Calculated properties

* Li₂Cd₃Te₄ in P4̄3m, cubic: r2SCAN+rVV10 mean atomic volume 30.7 Å³ per atom
* Ba₄Ni₃O₉ in P321, trigonal: r2SCAN+U mean atomic volume 14.2 Å³ per atom
* CaN₄ in P4/mbm, tetragonal: r2SCAN mean atomic volume 12.9 Å³ per atom
* KCo₂Te₂ in Cmmm, orthorhombic: r2SCAN mean atomic volume 25.3 Å³ per atom